Crystal; Space group; Functional; Result
RbInS₂; No. 15; rVV10; calculated band gap 1.88 eV
LuNi2B2C; I4/mmm; DFT-r2SCAN; energy required to separate the solid into free neutral atoms 6.16 eV atom⁻¹